Calculated properties

ε-Ag3Sn (Pmmn)
functional: r2SCAN
rms displacement of Ag along the a axis at 298 K: 0.113 Å
r.m.s. amplitude of vibration of silver parallel to the b axis at 298 K: 0.121 Å
r.m.s. amplitude of thermal vibration of Ag along the c-axis at T = 298 K: 0.123 Å
rms displacement of Sn along the a axis at 298 K: 0.099 Å
r.m.s. amplitude of vibration of tin parallel to the b axis at 298 K: 0.104 Å
r.m.s. amplitude of thermal vibration of Sn along the c-axis at T = 298 K: 0.110 Å

CaAs₂O₆ (P6₃/mcm, no. 193)
functional: r2SCAN
r.m.s. amplitude of thermal vibration of Ca along the c-axis at T = 298 K: 0.071 Å
root-mean-square displacement of calcium perpendicular to the c axis at 298 K: 0.081 Å
r.m.s. amplitude of thermal vibration of As along the c-axis at T = 298 K: 0.068 Å
root-mean-square displacement of arsenic perpendicular to the c axis at 298 K: 0.055 Å
r.m.s. amplitude of thermal vibration of O along the c-axis at T = 298 K: 0.079 Å
root-mean-square displacement of oxygen perpendicular to the c axis at 298 K: 0.073 Å

CaPtGeO6 (P-31c)
functional: r2SCAN
r.m.s. amplitude of thermal vibration of O along the c-axis at T = 298 K: 0.089 Å
root-mean-square displacement of oxygen perpendicular to the c axis at 298 K: 0.080 Å

orthorhombic SnTi₃
functional: r2SCAN
rms displacement of Ti along the a axis at 298 K: 0.088 Å
r.m.s. amplitude of vibration of titanium parallel to the b axis at 298 K: 0.081 Å
r.m.s. amplitude of thermal vibration of Ti along the c-axis at T = 298 K: 0.076 Å
rms displacement of Sn along the a axis at 298 K: 0.074 Å
r.m.s. amplitude of vibration of tin parallel to the b axis at 298 K: 0.073 Å
r.m.s. amplitude of thermal vibration of Sn along the c-axis at T = 298 K: 0.072 Å

Co2P2O7 (P21/c)
functional: r²SCAN+U
rms displacement of Co along the a axis at 298 K: 0.097 Å
r.m.s. amplitude of vibration of cobalt parallel to the b axis at 298 K: 0.078 Å
r.m.s. amplitude of thermal vibration of Co along the c-axis at T = 298 K: 0.078 Å
rms displacement of P along the a axis at 298 K: 0.066 Å
r.m.s. amplitude of vibration of phosphorus parallel to the b axis at 298 K: 0.066 Å
r.m.s. amplitude of thermal vibration of P along the c-axis at T = 298 K: 0.071 Å

IrP3O9 (P-1)
functional: r2SCAN
rms displacement of Ir along the a axis at 298 K: 0.068 Å
r.m.s. amplitude of vibration of iridium parallel to the b axis at 298 K: 0.075 Å
r.m.s. amplitude of thermal vibration of Ir along the c-axis at T = 298 K: 0.069 Å
rms displacement of P along the a axis at 298 K: 0.080 Å
r.m.s. amplitude of vibration of phosphorus parallel to the b axis at 298 K: 0.076 Å
r.m.s. amplitude of thermal vibration of P along the c-axis at T = 298 K: 0.080 Å

HfInSr₂O₆ (P2₁/c, no. 14)
functional: r2SCAN
rms displacement of Sr along the a axis at 298 K: 0.092 Å
r.m.s. amplitude of vibration of strontium parallel to the b axis at 298 K: 0.093 Å
r.m.s. amplitude of thermal vibration of Sr along the c-axis at T = 298 K: 0.092 Å
rms displacement of In along the a axis at 298 K: 0.067 Å
r.m.s. amplitude of vibration of indium parallel to the b axis at 298 K: 0.065 Å
r.m.s. amplitude of thermal vibration of In along the c-axis at T = 298 K: 0.064 Å

TiZr₃Sr₄O₁₂ (P-1, no. 2)
functional: r2SCAN
rms displacement of Sr along the a axis at 298 K: 0.089 Å
r.m.s. amplitude of vibration of strontium parallel to the b axis at 298 K: 0.097 Å
r.m.s. amplitude of thermal vibration of Sr along the c-axis at T = 298 K: 0.090 Å
rms displacement of Zr along the a axis at 298 K: 0.059 Å
r.m.s. amplitude of vibration of zirconium parallel to the b axis at 298 K: 0.059 Å
r.m.s. amplitude of thermal vibration of Zr along the c-axis at T = 298 K: 0.063 Å

CaBaGe (Pnma, no. 62)
functional: r2SCAN
rms displacement of Ge along the a axis at 298 K: 0.111 Å
r.m.s. amplitude of vibration of germanium parallel to the b axis at 298 K: 0.109 Å
r.m.s. amplitude of thermal vibration of Ge along the c-axis at T = 298 K: 0.112 Å

OsSbS (P2₁/c, no. 14)
functional: r2SCAN
rms displacement of Os along the a axis at 298 K: 0.049 Å
r.m.s. amplitude of vibration of osmium parallel to the b axis at 298 K: 0.049 Å
r.m.s. amplitude of thermal vibration of Os along the c-axis at T = 298 K: 0.049 Å
rms displacement of Sb along the a axis at 298 K: 0.057 Å
r.m.s. amplitude of vibration of antimony parallel to the b axis at 298 K: 0.056 Å
r.m.s. amplitude of thermal vibration of Sb along the c-axis at T = 298 K: 0.058 Å

chalcopyrite AgAlS2 (I-42d)
functional: r2SCAN
r.m.s. amplitude of thermal vibration of Ag along the c-axis at T = 298 K: 0.177 Å
root-mean-square displacement of silver perpendicular to the c axis at 298 K: 0.159 Å
r.m.s. amplitude of thermal vibration of Al along the c-axis at T = 298 K: 0.101 Å
root-mean-square displacement of aluminum perpendicular to the c axis at 298 K: 0.101 Å
r.m.s. amplitude of thermal vibration of S along the c-axis at T = 298 K: 0.118 Å
root-mean-square displacement of sulfur perpendicular to the c axis at 298 K: 0.107 Å

MoCuO₄-III
functional: r2SCAN
rms displacement of Cu along the a axis at 298 K: 0.088 Å
r.m.s. amplitude of vibration of copper parallel to the b axis at 298 K: 0.081 Å
r.m.s. amplitude of thermal vibration of Cu along the c-axis at T = 298 K: 0.102 Å
rms displacement of Mo along the a axis at 298 K: 0.068 Å
r.m.s. amplitude of vibration of molybdenum parallel to the b axis at 298 K: 0.070 Å
r.m.s. amplitude of thermal vibration of Mo along the c-axis at T = 298 K: 0.077 Å